Calculations on Mn2V2O7 in P21/c with r2SCAN+U yield an elastic tensor component C11 of 153 GPa, an elastic tensor component C12 of 74.6 GPa, an elastic tensor component C13 of 64.9 GPa, an elastic tensor component C22 of 137 GPa, an elastic tensor component C23 of 58.9 GPa and an elastic tensor component C33 of 119 GPa. With r2SCAN+rVV10, we obtain for Ba2P7Cl in P21/m an average QTAIM atomic volume of Ba of 27.2 Å3, an average QTAIM atomic volume of P of 23.7 Å3 and an average QTAIM atomic volume of Cl of 32.0 Å3. With r²SCAN, we obtain for Cu₃Au₂Zn₂ in C2/m an average volume per atom of 14.0 Å³ per atom. Calculations on CuMn₄S₈ in F4̄3m with r²SCAN yield a lightness in the CIE L*a*b* color space of 69, an a* coordinate in CIELAB color space of 1, a yellowness (b*) of 1 and a CIELAB chroma C* of 1. Calculations on Rb₂VI₅Br in Fmm2 with r2SCAN+U+rVV10 yield a minimum V–Br interatomic distance of 2.41 angstrom, a minimum V–I interatomic distance of 2.77 angstrom and a minimum Rb–I interatomic distance of 3.77 angstrom. With r2SCAN+U, we obtain for LiCdWF₈ in I4̄ a lithium electric field gradient (Vzz) of 0.198 ×10²¹ V/m², a ηQ(Li) of 0.00, a modulus of the lithium nuclear quadrupole coupling e²Qq/h of 0.191 MHz, a highest-frequency Li NQR line of 0.096 MHz, a cadmium electric field gradient (Vzz) of -2.95 ×10²¹ V/m² and a ηQ(Cd) of 0.00. Calculations on C26H30I6N4S2 in P-1 with r2SCAN+rVV10 yield a per-atom electron population of the occupied S(3p) states of 3.6, a mean energy of the filled sulfur 3p states measured from the valence band edge of -3.96 eV, a per-atom electron population of the occupied I(5p) states of 5.2 and a mean energy of the filled iodine 5p states measured from the valence band edge of -1.10 eV. With r²SCAN, we obtain for ErIrSi in Pnma an average QTAIM atomic volume of Er of 14.4 Å3, an average QTAIM atomic volume of Ir of 23.5 Å3 and an average QTAIM atomic volume of Si of 14.4 Å3.